First-principles data

When the (10-10) surface of Fe2Co2PtNi (P-3m1) (14.0 Å film) is calculated with PBEsol, the surface energy γ is 2.5 J/m².

We ran PBEsol on a (110)-oriented surface of MgSrBa$_{2}$ (P4mm) (12.0 Å film) and found that its surface energy γ is 0.4 J/m².

When a (001)-oriented surface of ordered Hf$_{0.8}$Ti$_{0.2}$N (I4/m) (6.7 Å film) is calculated with r²SCAN+SOC (remark: doubtful: it includes the strain energy of another functional's geometry), the surface energy γ is 1.6 J/m².

We ran HISS on a (001)-oriented surface of PtScMg (Pnma) (16.5 Å film) (remark: doubtful: it includes the strain energy of another functional's geometry) and found that its surface energy γ is 1.3 J/m².

When a (110)-oriented surface of Rh$_{3}$Nb$_{2}$Mg (P4/mmm) (6.2 Å film) is calculated with r2SCAN, the surface energy γ is 2.1 J/m².

We ran r²SCAN+rVV10 on a (001)-oriented surface of Ca$_{2}$AsH (P4/nmm) (8.1 Å film) and found that its surface energy γ is 0.7 J/m².

When a (100)-oriented surface of ZnCd$_{2}$SeTe$_{2}$ (I$\bar{4}$m2) (8.8 Å film) is calculated with optB88-vdW, the surface energy γ is 0.4 J/m².

We ran PET-OMAD-S (machine-learned potential) on the (110) surface of Sc2ZnGa (Fm-3m) (11.7 Å film) and found that its surface energy γ is 1.4 J/m².

We ran HSE06 on the (10-10) surface of Ta2RuFe3 (P63/mmc) (8.2 Å film) (remark: doubtful: it includes the strain energy of another functional's geometry) and found that its surface energy γ is 2.5 J/m².

When a (11$\bar{2}$0)-oriented surface of ilmenite-type nickel titanium trioxide (10.0 Å film) is calculated with PBEsol (remark: not the ground state), the surface energy γ is 1.4 J/m².

When a (110)-oriented surface of AgCa$_{2}$N (Cmcm) (10.4 Å film) is calculated with PET-OMAD-S (machine-learned potential), the surface energy γ is 1.0 J/m².

When the (100) surface of GeSc2Te4 (I-4m2) (8.8 Å film) is calculated with PBEsol, the surface energy γ is 0.4 J/m².